When Al1 Lu1 O6 Sc2 in R-3 is calculated with r2SCAN, the density is 5.609 g/cm³, the mean distance to the nearest neighbour is 1.985 Å, the lattice constant a is 5.416 Å, the lattice constant c is 13.56 Å and the mean distance from the Sc site to its 3 nearest neighbours is 2.058 Å. We ran PET-MAD-S 1.6 (machine-learned potential) on Al2 Hf3 Li1 in P4/mmm and found that its elastic constant C44 is 66.65 GPa, its Poisson's ratio (Hill average) is 0.307, its longitudinal speed of sound in a polycrystal is 4.315 km/s, its transverse speed of sound in a polycrystal is 2.278 km/s and its elastic Debye temperature is 285.4 K. We ran PET-OMAD-S (machine-learned potential) on Hg2Zn2SeS3 in C2 and found that its volume is 22.8 Å³/atom. When Hg8 Se1 Te7 in P-42m is calculated with r2SCAN, the volume is 34.7 Å³/atom. We ran WC on Br2 Cd1 Cl2 Cs2 in I4/mmm and found that its theoretical smallest direct gap is 2.979 eV. We ran optB88-vdW on Mn3 Ni1 in Pm-3m (remark: doubtful: it includes the strain energy of another functional's geometry) and found that its formation energy is 0.01 eV/atom. We ran PET-MAD-S 1.6 (machine-learned potential) on AlGa3N4 in P-43m and found that its volume is 11.1 Å³/atom. We ran r2SCAN+D3(BJ) on Al1 O4 V1 in C2/m (remark: doubtful) and found that its hole mass (harmonic mean over directions) is 3.212 m_e.